Calculated properties

- ZnInGaO4 (R3m), Ca on Ga's site, in the growth that favours it most, with chemical potentials relative to the elements of -5.47 eV for Ca and -3.76 eV for Ga: r²SCAN with HSE06 band edges (remark: not checked against measurements) formation energy E_f of the defect with charge +1 for a Fermi level at the top of the valence band 2.90 eV, formation energy E_f of the defect with charge -1 for a Fermi level at the top of the valence band 3.19 eV, defect formation energy at mid-gap 1.67 eV
- anatase titanium dioxide (I41/amd, #141), calcium on the titanium site (Ca(Ti)), in the growth that favours it most, with chemical potentials relative to the elements of -6.19 eV for Ca and -7.8 eV for Ti: r²SCAN with HSE06 band edges (remark: not checked against measurements) formation energy E_f of the defect with charge +2 for a Fermi level at the top of the valence band 2.82 eV, formation energy E_f of the defect with charge 0 for a Fermi level at the top of the valence band 4.87 eV, formation energy E_f of the defect with charge -2 for a Fermi level at the top of the valence band 6.70 eV, defect formation energy at mid-gap 3.07 eV
- polar orthorhombic hafnium oxide (Pca21, #29), niobium on the hafnium site (Nb(Hf)), with the pure elements as reservoirs: HSE06 (remark: an unsure finite-size correction; a hybrid suits this metal reservoir poorly; not checked against measurements) formation energy E_f of the defect with charge -5 for a Fermi level at the top of the valence band 30.11 eV
- C-type yttrium oxide, platinum interstitial defect (Pt(i)), in the growth that favours it most, with chemical potentials relative to the elements of 0 eV for Pt: r²SCAN with HSE06 band edges (remark: a lower state may be missing; not checked against measurements) formation energy E_f of the defect with charge +2 for a Fermi level at the top of the valence band -0.74 eV, formation energy E_f of the defect with charge +1 for a Fermi level at the top of the valence band 1.93 eV, formation energy E_f of the defect with charge 0 for a Fermi level at the top of the valence band 4.02 eV, formation energy E_f of the defect with charge -1 for a Fermi level at the top of the valence band 8.53 eV, formation energy E_f of the defect with charge -2 for a Fermi level at the top of the valence band 11.74 eV, formation energy E_f of the defect with charge -3 for a Fermi level at the top of the valence band 17.30 eV
- zinc-blende AlAs (F-43m), Ag on Al's site, in the growth that favours it most, with chemical potentials relative to the elements of 0 eV for Ag and -1.25 eV for Al: r²SCAN with HSE06 band edges + a polaron self-interaction correction (remark: not checked against measurements) formation energy E_f of the defect with charge -1 for a Fermi level at the top of the valence band 2.67 eV, defect formation energy at mid-gap 1.63 eV
- zinc blende GeSi, sodium interstitial defect (Na(i)), in the growth that favours it most, with chemical potentials relative to the elements of -0.42 eV for Na: r²SCAN with HSE06 band edges (remark: a lower state may be missing; not checked against measurements) formation energy E_f of the defect with charge +1 for a Fermi level at the top of the valence band 1.27 eV, defect formation energy at mid-gap 1.81 eV
- diamond-cubic germanium (Fd-3m, #227), arsenic interstitial defect (As(i)), in the growth that favours it most, with chemical potentials relative to the elements of -0.12 eV for As: r²SCAN with HSE06 band edges (remark: an unsure finite-size correction; a lower state may be missing; not checked against measurements) formation energy E_f of the defect with charge +1 for a Fermi level at the top of the valence band 3.63 eV, formation energy E_f of the defect with charge 0 for a Fermi level at the top of the valence band 4.00 eV, formation energy E_f of the defect with charge -1 for a Fermi level at the top of the valence band 4.38 eV, defect formation energy at mid-gap 4.00 eV
- rhombohedral PZT 50/50 (R3m, #160), carbon on the oxygen site (C(O)), on the 9b site with 1 Zr + 1 Ti + 1 Pb neighbours at a mean 2.19 Å, in the growth that favours it most, with chemical potentials relative to the elements of -0.09 eV for C and -2.49 eV for O: r²SCAN with HSE06 band edges (remark: not checked against measurements) formation energy E_f of the defect with charge -1 for a Fermi level at the top of the valence band 7.39 eV, formation energy E_f of the defect with charge -2 for a Fermi level at the top of the valence band 9.12 eV